DFT results

We ran HSE06 hybrid DFT on Nb_Hf–Sn_Hf in baddeleyite-type hafnium(IV) oxide (charge -2, spin 1/2, about C1 symmetry, nucleus: Hf with 7 O at 2.05 to 2.23 Å, 3.39 Å from the atom with the most spin) (remark: hardly checked against measurements for such a metal; the isotropic part lacks core polarization) and found that its smallest-magnitude principal value of the ¹⁷⁷Hf hyperfine tensor is 14.9 MHz, its intermediate-magnitude principal value of the ¹⁷⁷Hf hyperfine tensor is 15.5 MHz and its ¹⁷⁷Hf principal hyperfine coupling constant (largest in magnitude) is 16.2 MHz.